Computed values

PbGe2Si2 [R3m, rhombohedral] was studied in HISS, where its volume per atom equals 24.3 Å3/atom.
Within DFT-r2SCAN, Bi2TmO4Br [P4/mmm, tetragonal] is found to have a mean density of states in a window of roughly ±0.2 eV centred on EF of 0.650 states/eV per atom, an electron spin polarization in an energy window around EF of -100 % and a maximum spin magnetic moment on a single atom of 1.919 μB.
KNaTiF6 [P312] was studied in MS1, where its volume per atom equals 16.8 Å3/atom.
Within DFT-HSE06, ZnTiF6 [R-3] is found to have a calculated direct gap Eg,dir of 6.577 eV.